DFT results

Sn3CaO4(30-31) (space group P-62c) | DFT-r2SCAN (remark: perhaps lowered by a distortion) | surface energy σ 0.35 J m⁻²
N6S5(021) (space group C2/c) | r2SCAN+rVV10 | surface energy σ 0.18 J m⁻²
GaHfCu2(11-21) (space group P63/mmc) | DFT-r2SCAN (remark: perhaps lowered by a distortion) | surface energy σ 1.95 J m⁻²
NbCu3Te2Se2(110) (space group Cmm2) | r2SCAN+rVV10 | surface energy σ 0.57 J m⁻²
Ni4Fe(131) (space group Cmmm) | DFT-r2SCAN | surface energy σ 2.45 J m⁻²
PtFe3N(310) (space group Pm-3m) | DFT-r2SCAN | surface energy σ 1.91 J m⁻²
C15 Ni2Hf(311) (space group Fd-3m), spin polarization neglected | DFT-r2SCAN | surface energy σ 2.34 J m⁻²
TmKBr4(010) (space group C2/c) | r2SCAN+rVV10 | surface energy σ 0.16 J m⁻²
NbSe2Cl2(214) (space group P-1) | r2SCAN+rVV10 | surface energy σ 0.24 J m⁻²
hexagonal Ga3Pu(0001) | DFT-r2SCAN | surface energy σ 1.11 J m⁻²
SnXe7I8F56 (space group C2/m), (110) surface | r2SCAN+rVV10 (remark: perhaps lowered by a distortion) | surface energy σ 0.10 J m⁻²
LiLa20Ag3S32 (space group I-4), (102) surface | DFT-r2SCAN | surface energy σ 0.67 J m⁻²
AgGa3N20O56(001) (space group P1) | r2SCAN+rVV10 (remark: perhaps lowered by a distortion) | surface energy σ 0.26 J m⁻²
BeCd11Hg12O24(11-1) (space group C2/m) | DFT-r2SCAN (remark: perhaps lowered by a distortion) | surface energy σ 0.52 J m⁻²
ZrSrO3(110) (space group Cmcm) | r2SCAN+rVV10 | surface energy σ 1.52 J m⁻²
Rb3Se2H(010) (space group P21/c) | r2SCAN+rVV10 | surface energy σ 0.23 J m⁻²
Cu2CaO4(103) (space group I41/amd) | r2SCAN+U+rVV10 (remark: perhaps lowered by a distortion) | surface energy σ 1.02 J m⁻²
ordered Hf0.25Zr0.75(11-21) (space group P6/mmm) | DFT-r2SCAN | surface energy σ 1.89 J m⁻²
Lu5Si3N (space group P63/mcm), (10-12) surface | DFT-r2SCAN | surface energy σ 1.49 J m⁻²
alpha-Ta5Si3(211) (space group I4/mcm) | DFT-r2SCAN | surface energy σ 2.52 J m⁻²
Tl2BaSb(001) (space group P4mm) | r2SCAN+rVV10 | surface energy σ 0.48 J m⁻²
Al3PtPa2(10-11) (space group P63/mmc) | DFT-r2SCAN | surface energy σ 1.71 J m⁻²
Sr4SiAs4(210) (space group P-43n) | r2SCAN+rVV10 (remark: may be polar) | surface energy σ 0.87 J m⁻²
ordered CuGa0.5Al0.5Se2(110) (space group I-4) | DFT-r2SCAN | surface energy σ 0.45 J m⁻²
ZrFeP (space group Pnma), (101) surface, no spin | DFT-PBEsol | surface energy σ 2.22 J m⁻²
AlHf3Ge5(119) (space group Amm2) | DFT-r2SCAN | surface energy σ 1.41 J m⁻²
half-Heusler TiNiSn (space group F-43m), (111) surface, no spin | r2SCAN+rVV10 | surface energy σ 2.09 J m⁻²
Mo2PrNaO8(114) (space group I-4) | DFT-r2SCAN | surface energy σ 0.70 J m⁻²
AlSn16B7F56(10-1) (space group Cm) | r2SCAN+rVV10 | surface energy σ 0.18 J m⁻²
BiTeSe4(10-2) (space group P2/m) | r2SCAN+rVV10 (remark: perhaps lowered by a distortion) | surface energy σ 0.25 J m⁻²
CuPt7Rh16(11-2) (space group Cm) | DFT-r2SCAN | surface energy σ 2.43 J m⁻²
ReNb2Hf(111) (space group Fm-3m) | DFT-r2SCAN | surface energy σ 2.55 J m⁻²